formula	system	method	remark	log10[uptake rate on Ru(0001) / uptake rate on HfO2] at 150 °C
bare Ru(0001) vs. a-HfO2 (6.7 OH/nm²)	initial uptake of HfCl4 after the inhibitor butylamine (100 Pa; a full layer wherever it stays), precursor pressure of 10 Pa	transition-state theory on rev-vdW-DF2//r²SCAN+rVV10 (no better than guessing on published processes)	this method missed its lab check on sticking probabilities; first steps on ideal surfaces, not a film's selectivity; one patch of a glass that a learned potential made; this approach missed its lab check on selectivity; uptake on Ru(0001) may be too high	0.0